Calculated properties

According to r²SCAN, Sr2SnO4 [P42/ncm] has a field gradient Vzz (Sr) of -5.03 ×10²¹ V/m², a field gradient's asymmetry (Sr) of 0.46, a quadrupole coupling size (Sr) of 37.1 MHz, a highest NQR line (Sr) of 6.07 MHz, a field gradient Vzz (Sn) of -7.74 ×10²¹ V/m² and a field gradient's asymmetry (Sn) of 0.21.
At the r2SCAN+rVV10 level, C11H14O3 [P1] shows a nearest neighbours (C–H) of 1.09 Å, a nearest neighbours (C–O) of 1.21 Å and a nearest neighbours (C–C) of 1.33 Å.